Computed values

| crystal | space group | method | G [GPa] | tensile modulus [GPa] |
|---|---|---|---|---|
| Mo<sub>2</sub>Ga<sub>2</sub>C | P6<sub>3</sub>/mmc | r²SCAN | 94 | 237 |
| ScTi<sub>3</sub>Co<sub>3</sub>Pd<sub>9</sub> | P-3m1 | r²SCAN | 80 | 210 |
| CaZr3P4 | R-3m | r²SCAN | 72 | 177 |
| V<sub>2</sub>SiO<sub>4</sub> | Fddd | r2SCAN+U | 79 | 201 |